| formula | system | theory | remark | thermochemical threshold energy at 0 K [eV] |
|---|---|---|---|---|
| gas-phase dissociative ionization e⁻ + HfEtCl2 → HfEtCl + Cl⁺ + 2 e⁻ | - | B2GP-PLYP-D3(BJ)//ωB97X-D3(BJ) | not checked against measurements; the spin-orbit correction may lower a closed shell slightly too much | 18.09 |
| the gas-phase ion-pair formation e⁻ + SnCl4(NH3) → SnCl3(NH3)⁺ + Cl⁻ + e⁻ | - | ωB97M-V//ωB97X-D3(BJ) | not checked against measurements | 6.83 |
| gas-phase ion-pair formation e⁻ + Ge(dmamp) → Ge⁻ + dmamp⁺ (rearranged) + e⁻ | dmamp: 1-dimethylamino-2-methyl-2-propoxo | r²SCAN-D4//ωB97X-D3(BJ) | not checked against measurements | 7.66 |
| gas-phase dissociative ionization e⁻ + TaCl2(OEt) → TaCl(OEt)⁺ + Cl + 2 e⁻ | - | CCSD(T)//ωB97X-D3(BJ) | not checked against measurements; a ground state's spin is unsure | 11.91 |
| gas-phase EI fragmentation pathway ZrCl2(NH2) + e⁻ → [ZrCl2]⁺ + NH2 + 2e⁻ | - | PBE0-D3(BJ)//ωB97X-D3(BJ) | not checked against measurements | 11.67 |
| electron ionization of gaseous FeI(CO) with neutral loss of FeI to leave CO⁺ and 2 free electrons | - | B2GP-PLYP-D3(BJ)//ωB97X-D3(BJ) | not checked against measurements; a ground state's spin is unsure | 16.00 |
| gas-phase dissociative ionization e⁻ + Ru(allyl)Br(CO)2 → Ru(allyl)Br(CO)⁺ + CO + 2 e⁻ | - | B2GP-PLYP-D3(BJ)//ωB97X-D3(BJ) | not checked against measurements | 9.55 |
| dissociative electron ionisation of isolated Sn(SiH3) (products: Sn⁺, SiH3, 2 e⁻) | - | PBE0-D3(BJ)//ωB97X-D3(BJ) | not checked against measurements | 9.32 |
| dissociative electron capture by Te(NCO)2 in the gas phase giving Te(NCO) + NCO⁻ | - | r²SCAN-D4//ωB97X-D3(BJ) | not checked against measurements | -0.95 |
| the gas-phase ion-pair formation e⁻ + ZnH(vinyl) → ZnH⁺ + C2H3⁻ + e⁻ | - | r²SCAN-D4//ωB97X-D3(BJ) | not checked against measurements | 10.86 |
| loss of O⁻ from WO2H on gas-phase electron attachment to leave neutral W(O)H | - | CCSD(T)//ωB97X-D3(BJ) | not checked against measurements; some of this molecule's thresholds have a large triples correction | 5.98 |
| gas-phase dissociative electron attachment e⁻ + GeH3(tBu) → GeH2(tBu) + H⁻ | - | ωB97M-V//ωB97X-D3(BJ) | not checked against measurements | 2.80 |
| the gas-phase dissociative electron attachment e⁻ + SbH2(OMe) → SbH(OMe) + H⁻ | - | CCSD(T)//ωB97X-D3(BJ) | not checked against measurements | 2.03 |
| gas-phase dissociative electron attachment e⁻ + InEt → In + C2H5⁻ | - | PBE0-D3(BJ)//ωB97X-D3(BJ) | not checked against measurements | 2.24 |
| gas-phase dissociative electron attachment e⁻ + InMe2(SiH3) → InMe2⁻ + SiH3 | - | ωB97M-V//ωB97X-D3(BJ) | not checked against measurements | 1.48 |
| the gas-phase dissociative electron attachment e⁻ + CF3Br → CF2Br⁻ + F | - | ωB97M-V//ωB97X-D3(BJ) | not checked against measurements | 2.92 |
| gas-phase ion-pair formation e⁻ + GeMe2Cl → GeMe2⁺ + Cl⁻ + e⁻ | - | PBE0-D3(BJ)//ωB97X-D3(BJ) | not checked against measurements | 7.47 |
| loss of Br⁻ from ZrCl2Br2 on gas-phase electron attachment to leave neutral ZrCl2Br | - | ωB97M-V//ωB97X-D3(BJ) | not checked against measurements | 0.85 |
| gas-phase dissociative ionization e⁻ + Si(O)Me2 → SiMe2 + O⁺ + 2 e⁻ | - | CCSD(T)//ωB97X-D3(BJ) | not checked against measurements | 20.04 |
| gas-phase dissociative electron attachment e⁻ + SiMe2(OEt) → SiMe2⁻ + OEt | - | CCSD(T)//ωB97X-D3(BJ) | not checked against measurements; a structure keeps a stray imaginary mode | 3.33 |
| electron-attachment-induced fragmentation of gaseous Al(OH) into OH⁻ and a neutral aluminum atom | - | ωB97M-V//ωB97X-D3(BJ) | not checked against measurements | 3.97 |
| the gas-phase dissociative ionization e⁻ + PbOCl2 → PbCl2 + O⁺ + 2 e⁻ | - | PBE0-D3(BJ)//ωB97X-D3(BJ) | not checked against measurements | 14.66 |
| the gas-phase ion-pair formation e⁻ + OAc → CO2⁻ + CH3⁺ + e⁻ | parent molecule: the neutral radical of the acetato ligand | ωB97M-V//ωB97X-D3(BJ) | not checked against measurements | 9.64 |
| Si2H6(g) + e⁻ → SiH3⁻(g) + SiH3(g) | - | PBE0-D3(BJ)//ωB97X-D3(BJ) | not checked against measurements | 1.84 |
| gas-phase dissociative electron attachment e⁻ + Sn(iPr)(NMe2)3 → Sn(NMe2)3 + iPr⁻ | - | r²SCAN-D4//ωB97X-D3(BJ) | not checked against measurements | 2.24 |
| gas-phase electron-impact dissociative ionization e + C4H2 → CHCCC⁺ + H + 2e | parent molecule: butadiyne | r²SCAN-D4//ωB97X-D3(BJ) | - | 15.29 |
| H⁻ + AlH2(CO)⁺ ion-pair channel of gas-phase AlH3(CO) under electron impact | - | r²SCAN-D4//ωB97X-D3(BJ) | not checked against measurements | 9.50 |
| gas-phase dissociative electron attachment e⁻ + SiMe(NC4H8) → SiMe⁻ + NC4H8 | ligand: pyrrolidino | CCSD(T)//ωB97X-D3(BJ) | not checked against measurements | 3.21 |
| loss of H⁻ from Si(O)H on gas-phase electron attachment to leave neutral SiO | - | r²SCAN-D4//ωB97X-D3(BJ) | not checked against measurements | 0.51 |
| O⁻ + SOCl⁺ ion-pair channel of gas-phase SO2Cl under electron impact | - | PBE0-D3(BJ)//ωB97X-D3(BJ) | not checked against measurements | 11.91 |
| the gas-phase dissociative ionization e⁻ + SeH(OEt) → Se(OEt) + H⁺ + 2 e⁻ | - | B2GP-PLYP-D3(BJ)//ωB97X-D3(BJ) | not checked against measurements | 16.44 |
| PH2⁺ + NH2⁻ channel in the electron-impact ion-pair dissociation of gas-phase PH2(NH2) | - | B2GP-PLYP-D3(BJ)//ωB97X-D3(BJ) | not checked against measurements | 12.28 |